First-principles data

PET-OMat-S (machine-learned potential) gives Mg4CuSe5 (I4/mmm) (under biaxial strain of -0.75% in the (001) plane) a strain energy of 0.957 meV per atom and a mean in-plane stress (negative in compression) of -1.031 GPa.